{"compound": "Co", "space_group": "Fm-3m", "method": "PBE", "magnetization M [μ_B/atom]": 1.6, "measured": "saturation moment per atom = 1.7 μB (close-packed cubic)"}